According to DFT (r2SCAN), BaSrScSbO6 (space group Cm) has a volume per atom of 13.5 Å^3/atom. According to MACE-MPA-0+D3(BJ) (machine-learned potential), RbK4AuBi2 (space group R-3m, #166) has a B_0 of 18 GPa. According to SG4, Al4BAs3Sb2 (space group R3m, #160) has a volume per atom of 23.3 Å^3/atom. At the DFT-PBEsol level, ordered MnAs1.5P2.5 (space group P1, #1) shows a volume per atom of 15.4 Å^3/atom. At the r2SCAN+rVV10 level, PbO (space group Pnma, #62) (at 3 GPa) (remark: without LO-TO splitting) shows a highest Γ-point phonon frequency of 536 cm⁻¹. According to r2SCAN+D3(BJ), K3NaTe4O10 (space group Pm, #6) has a ΔH_f of -1.32 eV atom⁻¹. At the vdW-DF2 level, AlSe (space group R-3m, #166) (remark: without LO-TO splitting) shows a highest Γ-point phonon frequency of 441 cm⁻¹. According to BLYP, SnVAsO6 (space group P312) (remark: not the ground state) has a D(E) averaged from about 0.2 eV below to about 0.2 eV above E_F of 0.403 states/eV per atom, an electron spin polarization in an energy window around E_F of 93.03 % and a largest on-site spin moment of 1.315 μB. At the DFT (r2SCAN) level, BaSrSnGe (space group Amm2, #38) shows a theoretical electronic band gap of 0.00 eV. According to PET-MAD-S 1.6 (machine-learned potential), W2TiSi2C5 (space group P3m1, #156) has a B_0 of 205 GPa. According to hybrid DFT (HSE06), Pb6SSe5 (space group C2/m, #12) has a theoretical minimum direct band gap of 0.806 eV. According to PET-OMat-S (machine-learned potential), CsRbZnSe (space group F-43m, #216) (remark: without LO-TO splitting) has a highest Γ-point phonon frequency of 79 cm⁻¹. According to DFT-PBEsol, Ba5In (space group P4/mmm) (-2.4% biaxial strain in the (100) plane) has a volume per atom of 49.1 Å^3/atom. At the optB88-vdW level, ordered CdS0.25Te0.75 (space group Cm, #8) shows a volume per atom of 32.6 Å^3/atom. According to DFT-PBEsol, YCuTe2O8 (space group P-1, #2) has a ΔH_f of -1.44 eV atom⁻¹. At the PET-OMAD-S (machine-learned potential) level, Ta2CuAl5 (space group P4/mmm, #123) shows a lowest ω_opt(Γ) (< 0 if imaginary) of 70.81 cm⁻¹.